With DFT (r2SCAN), we obtain for Sc$_{9}$MgIn$_{2}$ (space group #123) a mean Bader atomic volume of scandium of 19.3 Å^3, a mean Bader atomic volume of magnesium of 25.2 Å^3 and a mean Bader atomic volume of indium of 40.7 Å^3.
With DFT (r2SCAN), we obtain for YMgAgIn (space group F-43m) a mean Bader atomic volume of yttrium of 16.9 Å^3, a mean Bader atomic volume of magnesium of 7.2 Å^3, a mean Bader atomic volume of silver of 30.2 Å^3 and a mean Bader atomic volume of indium of 35.5 Å^3.
Calculations on Sr2Mg4Sn3Ge (space group P-4m2) with DFT (r2SCAN) yield a mean Bader atomic volume of strontium of 22.1 Å^3, a mean Bader atomic volume of magnesium of 7.9 Å^3, a mean Bader atomic volume of tin of 52.0 Å^3 and a mean Bader atomic volume of germanium of 37.2 Å^3.
Calculations on Y$_{2}$Cu$_{3}$Zn$_{4}$Al (space group #115) with DFT (r2SCAN) yield a mean Bader atomic volume of yttrium of 16.0 Å^3, a mean Bader atomic volume of copper of 17.6 Å^3, a mean Bader atomic volume of zinc of 18.2 Å^3 and a mean Bader atomic volume of aluminum of 12.1 Å^3.
With r2SCAN+rVV10, we obtain for BaZn$_{3}$Sb$_{3}$ (space group #148) a mean Bader atomic volume of barium of 29.4 Å^3, a mean Bader atomic volume of zinc of 17.8 Å^3 and a mean Bader atomic volume of antimony of 40.1 Å^3.
Calculations on YMg6Zr (space group P4/mmm) with DFT (r2SCAN) yield a mean Bader atomic volume of yttrium of 23.2 Å^3, a mean Bader atomic volume of magnesium of 18.1 Å^3 and a mean Bader atomic volume of zirconium of 58.1 Å^3.
Calculations on Na2Li2ZnTeO6 (space group C2) with DFT (r2SCAN) yield a mean Bader atomic volume of sodium of 7.5 Å^3, a mean Bader atomic volume of lithium of 3.2 Å^3, a mean Bader atomic volume of zinc of 9.1 Å^3, a mean Bader atomic volume of tellurium of 8.5 Å^3 and a mean Bader atomic volume of oxygen of 14.5 Å^3.
Calculations on La$_{4}$CoAg$_{3}$ (space group #123) with DFT (r2SCAN) yield a mean Bader atomic volume of lanthanum of 24.5 Å^3, a mean Bader atomic volume of cobalt of 24.7 Å^3 and a mean Bader atomic volume of silver of 29.7 Å^3.
Calculations on ScZrGa (space group #107) with DFT (r2SCAN) yield a mean Bader atomic volume of scandium of 13.2 Å^3, a mean Bader atomic volume of zirconium of 23.5 Å^3 and a mean Bader atomic volume of gallium of 24.9 Å^3.
With r2SCAN+rVV10, we obtain for C5H9N2O8Yb (space group C2221) a mean Bader atomic volume of nitrogen of 17.3 Å^3, a mean Bader atomic volume of hydrogen of 4.5 Å^3, a mean Bader atomic volume of ytterbium of 11.8 Å^3, a mean Bader atomic volume of carbon of 6.4 Å^3 and a mean Bader atomic volume of oxygen of 15.1 Å^3.
Calculations on Hf2Zr4Ti (space group C2/m) with DFT (r2SCAN) yield a mean Bader atomic volume of hafnium of 24.1 Å^3, a mean Bader atomic volume of zirconium of 22.3 Å^3 and a mean Bader atomic volume of titanium of 18.5 Å^3.
Calculations on LaNi$_{2}$GeAs (space group #129) with DFT (r2SCAN) yield a mean Bader atomic volume of lanthanum of 20.2 Å^3, a mean Bader atomic volume of nickel of 13.7 Å^3, a mean Bader atomic volume of germanium of 17.1 Å^3 and a mean Bader atomic volume of arsenic of 19.8 Å^3.
Calculations on RbVCl$_{5}$ (space group #44) with r2SCAN+U+rVV10 yield a mean Bader atomic volume of rubidium of 29.1 Å^3, a mean Bader atomic volume of vanadium of 9.1 Å^3 and a mean Bader atomic volume of chlorine of 33.5 Å^3.
Calculations on Ca$_{4}$Zn (space group #114) with DFT (r2SCAN) yield a mean Bader atomic volume of calcium of 24.9 Å^3 and a mean Bader atomic volume of zinc of 72.7 Å^3.
With DFT (r2SCAN), we obtain for CaCuAgSi$_{2}$ (space group #119) a mean Bader atomic volume of calcium of 13.4 Å^3, a mean Bader atomic volume of copper of 15.4 Å^3, a mean Bader atomic volume of silver of 20.0 Å^3 and a mean Bader atomic volume of silicon of 19.6 Å^3.
Calculations on calcium ferrite-type magnesium aluminum oxide with DFT (r2SCAN) yield a mean Bader atomic volume of magnesium of 4.7 Å^3, a mean Bader atomic volume of aluminum of 3.1 Å^3 and a mean Bader atomic volume of oxygen of 12.2 Å^3.
Calculations on ScTi$_{3}$Cu$_{2}$ (space group #99) with DFT (r2SCAN) yield a mean Bader atomic volume of scandium of 13.0 Å^3, a mean Bader atomic volume of titanium of 14.8 Å^3 and a mean Bader atomic volume of copper of 19.3 Å^3.
With DFT (r2SCAN), we obtain for barium metasilicate (BaSiO$_{3}$) (space group #19) a mean Bader atomic volume of barium of 25.5 Å^3, a mean Bader atomic volume of silicon of 2.8 Å^3 and a mean Bader atomic volume of oxygen of 17.4 Å^3.
Calculations on La$_{4}$Rh$_{3}$ (space group #166) with DFT (r2SCAN) yield a mean Bader atomic volume of lanthanum of 23.6 Å^3 and a mean Bader atomic volume of rhodium of 28.7 Å^3.
With DFT (r2SCAN), we obtain for LiAl(CN$_{2}$)$_{2}$ (space group #60) a mean Bader atomic volume of lithium of 3.3 Å^3, a mean Bader atomic volume of aluminum of 3.5 Å^3, a mean Bader atomic volume of carbon of 5.7 Å^3 and a mean Bader atomic volume of nitrogen of 15.2 Å^3.
With DFT (r2SCAN), we obtain for Ba6Ir2In (space group Immm) a mean Bader atomic volume of barium of 35.6 Å^3, a mean Bader atomic volume of iridium of 36.2 Å^3 and a mean Bader atomic volume of indium of 61.9 Å^3.
Calculations on Pd$_{2}$PtBi$_{2}$ (space group #166) with DFT (r2SCAN) yield a mean Bader atomic volume of palladium of 18.8 Å^3, a mean Bader atomic volume of platinum of 22.7 Å^3 and a mean Bader atomic volume of bismuth of 23.0 Å^3.
With r2SCAN+U, we obtain for GaCrSbO$_{6}$ (space group #102) a mean Bader atomic volume of gallium of 6.9 Å^3, a mean Bader atomic volume of chromium of 6.8 Å^3, a mean Bader atomic volume of antimony of 8.9 Å^3 and a mean Bader atomic volume of oxygen of 11.7 Å^3.
Calculations on Rb$_{3}$Br$_{2}$Cl (space group #71) with r2SCAN+rVV10 yield a mean Bader atomic volume of rubidium of 29.4 Å^3, a mean Bader atomic volume of bromine of 48.1 Å^3 and a mean Bader atomic volume of chlorine of 41.4 Å^3.
Calculations on Li$_{2}$V$_{6}$O$_{15}$ (space group #12) with r2SCAN+U yield a mean Bader atomic volume of lithium of 3.9 Å^3, a mean Bader atomic volume of vanadium of 6.7 Å^3 and a mean Bader atomic volume of oxygen of 14.1 Å^3.
Calculations on Pd6CuZn (space group P4/mmm) with DFT (r2SCAN) yield a mean Bader atomic volume of palladium of 15.4 Å^3, a mean Bader atomic volume of copper of 11.2 Å^3 and a mean Bader atomic volume of zinc of 11.0 Å^3.
Calculations on Sr$_{5}$Si$_{2}$Sb (space group #140) with DFT (r2SCAN) yield a mean Bader atomic volume of strontium of 23.2 Å^3, a mean Bader atomic volume of silicon of 41.8 Å^3 and a mean Bader atomic volume of antimony of 59.6 Å^3.
Calculations on SiTeI (space group #12) with r2SCAN+rVV10 yield a mean Bader atomic volume of silicon of 15.2 Å^3, a mean Bader atomic volume of tellurium of 43.2 Å^3 and a mean Bader atomic volume of iodine of 47.5 Å^3.
Calculations on BaSr$_{2}$TiO$_{5}$ (space group #71) with DFT (r2SCAN) yield a mean Bader atomic volume of barium of 24.0 Å^3, a mean Bader atomic volume of strontium of 16.7 Å^3, a mean Bader atomic volume of titanium of 6.8 Å^3 and a mean Bader atomic volume of oxygen of 14.4 Å^3.
With DFT (r2SCAN), we obtain for La$_{3}$Cu$_{2}$ (space group #127) a mean Bader atomic volume of lanthanum of 28.2 Å^3 and a mean Bader atomic volume of copper of 24.9 Å^3.
With r2SCAN+U, we obtain for CuNiPdO4 (space group Imma) a mean Bader atomic volume of copper of 11.5 Å^3, a mean Bader atomic volume of nickel of 8.4 Å^3, a mean Bader atomic volume of palladium of 10.7 Å^3 and a mean Bader atomic volume of oxygen of 11.1 Å^3.
Calculations on LaMg2Ir (space group Cmcm) with DFT (r2SCAN) yield a mean Bader atomic volume of lanthanum of 25.5 Å^3, a mean Bader atomic volume of magnesium of 11.4 Å^3 and a mean Bader atomic volume of iridium of 43.6 Å^3.